Computed values

r2SCAN run on tetragonal La2RhIr3Si4 (#115) finished: ρλ along the worst axis = 26.5 ×10⁻¹⁶ Ω m²
r2SCAN run on monoclinic Fe2Pd8Ge (#12) finished: ρλ along the worst axis = 18.0 ×10⁻¹⁶ Ω m², transport spin polarization Pt = 52 %
r2SCAN run on Ag3S2Br2 (C2/m) finished: ρλ along the worst axis = 79.9 ×10⁻¹⁶ Ω m²
r2SCAN run on orthorhombic Y2CoNiGa4 (#38) finished: ρλ along the worst axis = 31.1 ×10⁻¹⁶ Ω m²
r2SCAN run on hexagonal BaZrZn4 (#191) finished: ρλ along the worst axis = 48.5 ×10⁻¹⁶ Ω m²
r2SCAN run on Ba2Pd (Pnnm) finished: ρλ along the worst axis = 72.1 ×10⁻¹⁶ Ω m²
r2SCAN run on tetragonal MgTi2Pd3 (#123) finished: ρλ along the worst axis = 13.5 ×10⁻¹⁶ Ω m²
r2SCAN run on monoclinic Ca2Pd2Zn3 (#12) finished: ρλ along the worst axis = 17.8 ×10⁻¹⁶ Ω m²
r2SCAN run on trigonal CaMgAu2Zn2 (#164) finished: ρλ along the worst axis = 15.2 ×10⁻¹⁶ Ω m²
r2SCAN run on orthorhombic Pd6Ag5As (#71) finished: ρλ along the worst axis = 21.7 ×10⁻¹⁶ Ω m²
r2SCAN run on trigonal V10Si6P (#162) finished: ρλ along the worst axis = 19.1 ×10⁻¹⁶ Ω m², transport spin polarization Pt = -19 %
r2SCAN run on tetragonal ZrFeSi (#129) finished: ρλ along the worst axis = 18.8 ×10⁻¹⁶ Ω m², transport spin polarization Pt = 38 %
r2SCAN run on CaCo2Si (R-3m) finished: ρλ along the worst axis = 269 ×10⁻¹⁶ Ω m², transport spin polarization Pt = 44 %
r²SCAN+rVV10 run on hexagonal LaPdBi (#194) finished: ρλ along the worst axis = 368 ×10⁻¹⁶ Ω m²
r2SCAN run on hexagonal YNi2Ga3 (#191) finished: ρλ along the worst axis = 28.8 ×10⁻¹⁶ Ω m²
r2SCAN run on orthorhombic CaAgAl3 (#63) finished: ρλ along the worst axis = 17.1 ×10⁻¹⁶ Ω m²
r2SCAN run on HfTa4Mo5 (P4/mmm) finished: ρλ along the worst axis = 10.6 ×10⁻¹⁶ Ω m²
r2SCAN run on tetragonal BaRu2Sn2B (#123) finished: ρλ along the worst axis = 27.8 ×10⁻¹⁶ Ω m²
r2SCAN run on tetragonal YCu2Ge2 (#139) finished: ρλ along the worst axis = 18.7 ×10⁻¹⁶ Ω m²
r2SCAN run on In4GaBi (P4/mmm) finished: ρλ along the worst axis = 10.2 ×10⁻¹⁶ Ω m²
r2SCAN run on orthorhombic Ti6InSn (#38) finished: ρλ along the worst axis = 41.3 ×10⁻¹⁶ Ω m²
r2SCAN run on hexagonal Hf6RhGa2 (#189) finished: ρλ along the worst axis = 23.7 ×10⁻¹⁶ Ω m²
r2SCAN run on Na3Sr(O2)4 (Fmmm) finished: ρλ along the worst axis = 69.1 ×10⁻¹⁶ Ω m², transport spin polarization Pt = -100 %
r2SCAN run on monoclinic Li4AlRhO6 (#5) finished: ρλ along the worst axis = 209 ×10⁻¹⁶ Ω m², transport spin polarization Pt = -100 %
r2SCAN run on hexagonal CaAu2 (#191) finished: ρλ along the worst axis = 22.0 ×10⁻¹⁶ Ω m²
r2SCAN run on hexagonal Zr9Mo4Pd (#194) finished: ρλ along the worst axis = 23.6 ×10⁻¹⁶ Ω m²
r2SCAN run on tetragonal CePd2P2 (#139) finished: ρλ along the worst axis = 18.8 ×10⁻¹⁶ Ω m², transport spin polarization Pt = -14 %
r2SCAN run on tetragonal La2Pd5Cu2In (#127) finished: ρλ along the worst axis = 33.0 ×10⁻¹⁶ Ω m²
r²SCAN+rVV10 run on La8Ir3Te4Se (R-3m) finished: ρλ along the worst axis = 39.6 ×10⁻¹⁶ Ω m², transport spin polarization Pt = -8 %
r2SCAN run on rhombohedral SrRh2Zn (#166) finished: ρλ along the worst axis = 178 ×10⁻¹⁶ Ω m²
r2SCAN run on monoclinic Y2Co3Ru3B4 (#10) finished: ρλ along the worst axis = 23.8 ×10⁻¹⁶ Ω m², transport spin polarization Pt = 4 %
r2SCAN run on Ni7Ge4 (P-6m2) finished: ρλ along the worst axis = 16.6 ×10⁻¹⁶ Ω m²